Formula  System  Method  Remark  Result
clean (110) surface of copper  N atom (in H3N2; bonded to 2 H and N, and to Cu of the surface) of the adsorbed product of the step N2H4 → NHNH2* + H* (N2H4 dissociates at a bond to H), adsorbate coverage of 0.93 per nm²  RPBE ΔSCF on r²SCAN+rVV10 geometries  not checked against measurements; the product may have lower forms  core-level N 1s binding-energy shift (relative to N bonded to 2 H and N in gaseous N2H4, after adding the adsorbate-free surface's work function) -1.37 eV
the reaction HI* → H* + I* on Si-terminated NbSi2(10-12) precovered with 9.8 Si per nm²  1.53 nm² cell  r²SCAN+rVV10//rev-vdW-DF2  not checked against measurements; an adsorbed state may be short-lived  reaction energy (each species adsorbed separately) -1.89 eV